Q: What does DFT-PBEsol give for hexagonal LuNi$_5$ in P6/mmm?
A: The formation energy is -0.3 eV/atom.

Q: What does DFT-HSE06 give for Mg2Ge2Sb3P in C2 (remark: doubtful: it includes the strain energy of another functional's geometry)?
A: The formation energy is -0.2 eV/atom.

Q: What does WC give for tetragonal Cs$_2$SnF$_4$I$_2$ in I4/mmm (remark: doubtful: it includes the strain energy of another functional's geometry)?
A: The formation energy is -2.2 eV/atom.

Task: estimate the DFT-PBEsol result for tetragonal Ti$_2$Mo$_2$AgCu$_5$ in P4mm.
Answer: formation energy 0.1 eV/atom